CCSD(T)//ωB97X-D3(BJ) predicts that the gas-phase ion-pair formation e⁻ + MoEtCl → MoCl⁻ + C2H5⁺ + e⁻ (remark: not checked against measurements; a ground state's spin is unsure) has a thermochemical threshold energy at 0 K of 9.42 eV.
r2SCAN-D4//ωB97X-D3(BJ) gives the gas-phase dissociative ionization e⁻ + Mo(SiH3)F5 → Mo(SiH3)F4⁺ (rearranged) + F + 2 e⁻ (remark: not checked against measurements) a thermochemical threshold energy at 0 K of 11.59 eV.
B2GP-PLYP-D3(BJ)//ωB97X-D3(BJ) gives the gas-phase dissociative ionization e⁻ + Al(acac) → Al + acac⁺ (rearranged) + 2 e⁻ (acac: acetylacetonato) (remark: not checked against measurements) a thermochemical threshold energy at 0 K of 13.56 eV.
r2SCAN-D4//ωB97X-D3(BJ) gives the Pd⁺ + OAc + 2e⁻ product channel in the electron ionization of gas-phase Pd(OAc) (remark: not checked against measurements) a thermochemical threshold energy at 0 K of 11.33 eV.